Simulation summary

- AgCuNiSn (space group F-43m): PBEsol (remark: doubtful: it includes the strain energy of another functional's geometry) E_f 0.0 eV/atom
- trigonal ZrSc3InGa (space group #156): MACE-MPA-0 (machine-learned potential) E_f -0.4 eV/atom